Calculated properties

At the r2SCAN meta-GGA level, CuAgZnGeS4 (space group I-4) shows a me* of 0.16 m0.
At the mBJ level, the potassium zinc oxide K2ZnO2 (space group I4/mmm, No. 139) shows a me* of 0.90 m0.
At the GGA-PBEsol level, O7Sb2Zn2 (space group C2/m, No. 12) shows a me* of 0.27 m0.
At the GGA-PBEsol level, the magnesium cadmium mercury selenide MgCdHgSe3 (space group Imm2, No. 44) shows a me* of 0.06 m0.